First-principles data

Q: What does LDA give for a neutral germanium-on-tin antisite defect (GeSn) (next to 4 Ge) in triclinic Sn2Si5C2Ge5 (No. 1) (supercell size: 28 atoms)?
A: The mean density of states in a window of roughly ±0.4 eV centred on EF is 0.108 states/eV per atom.

Task: estimate the r2SCAN result for phosphorus replacing boron (PB) in CrB-type nickel monoboride (1/12 substitution).
Answer: mean density of states in a window of roughly ±0.4 eV centred on EF 0.351 states/eV per atom

Task: estimate the LDA result for monoclinic MoNbZr6C8 (No. 12).
Answer: mean density of states in a window of roughly ±0.4 eV centred on EF 0.268 states/eV per atom

Task: estimate the HSE06 result for zinc replacing gallium (ZnGa) in cubic GaIr7 (No. 225) (1/4 substitution).
Answer: mean density of states in a window of roughly ±0.4 eV centred on EF 0.518 states/eV per atom

Task: estimate the PBEsol result for trigonal CrW3CN3 (No. 156).
Answer: mean density of states in a window of roughly ±0.4 eV centred on EF 0.507 states/eV per atom

Q: What does LDA give for monoclinic W2MoBaSe3 (No. 11)?
A: The mean density of states in a window of roughly ±0.4 eV centred on EF is 0.435 states/eV per atom.

Q: What does HSE06 give for a neutral magnesium monovacancy (VMg) (9-fold site) in orthorhombic Ga2Mg5Ba (No. 71) (supercell size: 32 atoms)?
A: The mean density of states in a window of roughly ±0.4 eV centred on EF is 0.373 states/eV per atom.

Q: What does PBEsol give for a neutral bromine monovacancy (VBr) in hexagonal Sn3La5Br (No. 193) (supercell size: 36 atoms)?
A: The mean density of states in a window of roughly ±0.4 eV centred on EF is 0.946 states/eV per atom.

Task: estimate the HSE06 result for molybdenum replacing chromium (MoCr) in tetragonal AlMn3Cr2 (No. 123) (1/8 substitution).
Answer: mean density of states in a window of roughly ±0.4 eV centred on EF 0.261 states/eV per atom

Task: estimate the r²SCAN+SOC result for a neutral aluminum-on-calcium antisite defect (AlCa) in rhombohedral AlRh3Ca2 (No. 166) (supercell size: 24 atoms).
Answer: mean density of states in a window of roughly ±0.4 eV centred on EF 0.590 states/eV per atom

Task: estimate the r²SCAN+rVV10 result for a neutral Ni vacancy (site 1 of 3) in Y2Ni4CuAs3 (P-4m2) (30-atom cell).
Answer: mean density of states in a window of roughly ±0.4 eV centred on EF 0.515 states/eV per atom

Task: estimate the MS-B86bl result for indium replacing magnesium (InMg) in cubic Ni4MgSb (No. 216) (1/4 substitution).
Answer: mean density of states in a window of roughly ±0.4 eV centred on EF 0.873 states/eV per atom